{"formula": "triclinic Ta8Ir8Sr15KO48", "sg": "P1", "case": "temperature: 1600", "xc": "PET-MAD, by heating in classical dynamics", "first structural phase transition temperature (change in average-structure symmetry, MD with a universal MLIP) [K]": 150}